First-principles data

HfZrO<sub>4</sub> (Pc), (Ti<sub>Hf</sub>–Y<sub>Zr</sub>) defect complex, polar orthorhombic phase, Hf and Zr in alternate (001) planes, charge 0, spin 1/2, about C1 symmetry, nucleus: Ti with 7 O at 1.93 to 2.29 Å, part of the defect, 2.03 Å from the atom with the most spin; DD-PBE0 on HSE06 geometries (remark: not checked against measurements; a lower, rearranged state exists); quadrupole coupling eQVzz/h of ⁴⁷Ti: 34.3 MHz
rutile TiO<sub>2</sub> (P4<sub>2</sub>/mnm), Mo<sub>Ti</sub>, charge -1, spin 3/2, about D2h symmetry, nucleus: Ti with 6 O at 1.90 to 2.01 Å, 2.95 Å from the atom with the most spin, mean of 2 alike; r2SCAN on HSE06 geometries (remark: not checked against measurements); quadrupole coupling eQVzz/h of ⁴⁷Ti: 21.5 MHz
MgO, Ti<sub>Mg</sub>, charge 0, spin 1, about C2h symmetry, nucleus: Ti with 6 O at 2.14 to 2.19 Å, part of the defect and with the most spin; hybrid DFT (HSE06) (remark: not checked against measurements); quadrupole coupling eQVzz/h of ⁴⁷Ti: -37.2 MHz; field-gradient asymmetry η: 0.30
polar orthorhombic HfO<sub>2</sub> (Pca2<sub>1</sub>), (Ti<sub>Hf</sub>–V<sub>O</sub>) defect complex, charge -2, spin 1, on the O site with 4 Hf at a mean 2.18 Å, about C1 symmetry, nucleus: Ti with 6 O at 2.19 to 2.36 Å, part of the defect and with the most spin; r2SCAN on HSE06 geometries (remark: not checked against measurements; the electron may be partly the host's own); quadrupole coupling eQVzz/h of ⁴⁷Ti: -26.1 MHz
tetragonal SrTiO<sub>3</sub>, Ag<sub>Ti</sub>, charge -1, spin 1, about C1 symmetry, nucleus: Ti with 6 O at 1.88 to 2.04 Å, 3.94 Å from the atom with the most spin; hybrid DFT (HSE06) (remark: not checked against measurements; some of the distortion may be the host's own); quadrupole coupling eQVzz/h of ⁴⁷Ti: -19.5 MHz; field-gradient asymmetry η: 0.18
β-Ga<sub>2</sub>O<sub>3</sub> (C2/m), (Si<sub>Ga</sub>–Ti<sub>Ga</sub>) defect complex, charge +1, spin 1/2, on the Ga site with 4 O at a mean 1.84 Å and the Ga site with 6 O at a mean 2.00 Å, about Cs symmetry, nucleus: Ti with 6 O at 1.96 to 2.14 Å, part of the defect and with the most spin; hybrid DFT (HSE06) (remark: not checked against measurements); quadrupole coupling eQVzz/h of ⁴⁷Ti: 46.5 MHz; field-gradient asymmetry η: 0.26
4H-SiC, (O<sub>C</sub>–Ti<sub>Si</sub>) defect complex, 4H polytype, charge +1, spin 1/2, on the hexagonal site of C and the quasi-cubic site of Si, about Cs symmetry, nucleus: Ti with 3 C at 2.00 to 2.14 Å and 1 O at 2.13 Å, part of the defect and with the most spin; r2SCAN on HSE06 geometries (remark: not checked against measurements); quadrupole coupling eQVzz/h of ⁴⁷Ti: -24.4 MHz
zircon-type HfSiO<sub>4</sub>, (P<sub>Si</sub>–Ti<sub>Hf</sub>) defect complex, charge -3, spin 1, about C1 symmetry, nucleus: Ti with 7 O at 2.10 to 2.44 Å, part of the defect and with the most spin; hybrid DFT (HSE06) (remark: not checked against measurements); quadrupole coupling eQVzz/h of ⁴⁷Ti: 46.6 MHz; field-gradient asymmetry η: 0.80